SrCuIn3 (space group I4mm) by PBEsol => density of states N(E) averaged over approximately E_F ± 0.2 eV 0.374 states/eV per atom, Voigt–Reuss–Hill shear modulus 26.31 GPa, Hill-averaged Young's modulus 67.93 GPa, C11 89.36 GPa, C12 24.67 GPa, C13 44.99 GPa
Ta2W3 (space group R-3m), [0001] axis strained uniaxially by -3% by LAK => density of states N(E) averaged over approximately E_F ± 0.2 eV 0.515 states/eV per atom
In3GaNAs3 (space group R3m), at 4 GPa by SCAN+rVV10 => density of states N(E) averaged over approximately E_F ± 0.2 eV 0.116 states/eV per atom
Mn4Pt5 (space group I4/mmm) by HSE06 (remark: not the ground state) => density of states N(E) averaged over approximately E_F ± 0.2 eV 0.264 states/eV per atom, spin polarization around the Fermi energy -7.53 %, largest local magnetic moment (spin contribution) 4.295 μ_B